DFT results

tetragonal B$_3$N$_2$P in I$\bar{4}$m2, No. 119 by GGA-PBEsol -> B$_0$ 274 GPa
B1 titanium monocarbide by GGA-PBE -> B$_0$ 250 GPa [observed: bulk modulus = 242 GPa (cubic, polycrystal, 293 K)]
tetragonal Ir$_3$Ni in P4/mmm, No. 123 by PET-OMat-S (machine-learned potential) -> B$_0$ 294 GPa
CsCl-type rubidium chloride by GGA-PBE -> B$_0$ 17 GPa [observed: bulk modulus = 18.2 GPa (CsCl structure, high-pressure phase, equation-of-state fit extrapolated to zero pressure, high-pressure X-ray diffraction)]
rock-salt ScBi in Fm-3m by GGA-PBE -> B$_0$ 59 GPa
Cd2STe in P-4m2, +1.5% biaxial strain in the (001) plane by GGA-PBEsol -> B$_0$ 48 GPa
tetragonal AlCoRhTi in P4mm, No. 99 by GGA-PBEsol -> B$_0$ 202 GPa
Mo3W in Fm-3m by GGA-PBEsol -> B$_0$ 293 GPa
hcp Sr in P63/mmc by PET-OMAD-S (machine-learned potential) -> B$_0$ 12 GPa [observed: Sr (Fm-3m): bulk modulus = 11.6 GPa (298 K, isothermal)]
hexagonal CaCu$_5$ in P6/mmm, No. 191 by GGA-PBEsol -> B$_0$ 105 GPa
rhombohedral CaCN$_2$ (calcium carbodiimide) in R$\bar{3}$m, No. 166, -0.8% biaxial strain in the (0001) plane by GGA-PBEsol -> B$_0$ 78 GPa
hcp technetium by GGA-PBEsol -> B$_0$ 330 GPa [observed: bulk modulus = 281 GPa (hcp, polycrystal, 298 K)]
cubic YP (yttrium monophosphide) in Fm$\bar{3}$m, No. 225 by PET-OMAD-S (machine-learned potential) -> B$_0$ 93 GPa
Ru3Cu in P-6m2 by MACE-MPA-0 (machine-learned potential) -> B$_0$ 255 GPa
BeHgZnTe3 in P3m1 by PET-OMAD-S (machine-learned potential) -> B$_0$ 47 GPa
SbAlN2 in R-3m by GGA-PBEsol -> B$_0$ 180 GPa